* CaTiSe3 (P63/mmc): r²SCAN+rVV10 quadrupole coupling size (Ti) 17.7 MHz, highest NQR line (Ti) 3.79 MHz, field gradient Vzz (Se) -2.08 ×10²¹ V/m², field gradient's asymmetry (Se) 0.03
* TlScTe2 (P63/mmc): r²SCAN shifted to the HSE06 gap + SOC refractive index at long wavelengths 3.25, electronic permittivity 10.6, refractive index at 589 nm 3.95, birefringence at long wavelengths 0.126, birefringence at 589 nm 0.082, onset of direct absorption at 1 per μm 1.59 eV